Calculated properties

monoclinic zirconia, Ta_Zr-Al_Zr associate, charge -1, spin 1/2, about C1 symmetry, nucleus: Zr with 7 O at 2.06 to 2.34 Å, 3.24 Å from the atom with the most spin
functional: DD-PBE0 on HSE06 geometries
remark: hardly checked against measurements for such a metal; the isotropic part lacks core polarization
⁹¹Zr dipolar hyperfine term T (A∥ = a_iso + 2T): 2.31 MHz